At the DD-PBE0 on HSE06 geometries level, a Li-on-Ga substitution complexed with a Ge-on-Ga substitution (Li_Ga–Ge_Ga) in GaN (net charge 0, electron spin 1/2, roughly Cs local symmetry) shows a net unpaired spin on all gallium atoms combined of -0.01 electrons, a net unpaired spin on all germanium atoms combined of 0.00 electrons, a net unpaired spin on all lithium atoms combined of 0.02 electrons and a net unpaired spin on all nitrogen atoms combined of 0.99 electrons.
According to HSE06 on r²SCAN geometries, an O atom (bonded to 2 Ga and 1 Zn; 3.89 Å from the defect) at an O vacancy with one H 3.6 Å away (charge -1; as H on metal; the missing O was bonded to 2 Ga and 1 Zn; the metals nearest to the vacant site are Ga at 1.5 Å, Ga at 1.6 Å, Zn at 2.1 Å, Ga at 3.2 Å and Ga at 3.2 Å) in amorphous Ga-Zn oxide (Ga:Zn = 2:1) (remark: such values missed their lab check; a learned potential made the glass; metals trap two of the electrons; includes a lasting rearrangement of the glass) has a C_Q(¹⁷O) of 6.29 MHz.
According to DFT-r2SCAN, the phosphorus recoil atom in cubic GaP (F4̄3m) (one 20.6 eV recoil event along [-0.08 -1 -0.75] in a 144-atom cell at 0 K, 4-fold coordinated by Ga, launched 33° from the vector to a bonded neighbour, initial line of flight passing 0.6 Å from the P atom 3.8 Å ahead) (remark: not checked against measurements) has a stored defect energy after relaxation of 7.32 eV.
According to DD-PBE0 on HSE06 geometries, Pd on Ga's site in zinc-blende GaAs (F-43m) (charge 0, spin 3/2, about Td symmetry, nucleus: As with 4 Ga at 2.45 to 2.46 Å, 10.12 Å from the atom with the most spin, mean of 12 alike) (remark: the ground state is unsure; the isotropic part lacks core polarization) has an isotropic part of the ⁷⁵As hyperfine interaction of 3.70 MHz and a ⁷⁵As anisotropic hyperfine constant b (A∥ = a + 2b) of 0.86 MHz.